DFT results

hybrid DFT (HSE06) predicts that Ti2Rh (Cmcm) has a density of states within about 0.2 eV of the Fermi energy of 0.552 states/eV per atom.

DFT (r2SCAN) predicts that inverse Heusler Fe2CoAl has a density of states within about 0.2 eV of the Fermi energy of 0.787 states/eV per atom, an average Fermi velocity of 3.527 10⁵ m/s, a spin polarization P close to the Fermi level of -55.25 % and a maximum local spin moment of 2.768 μ_B.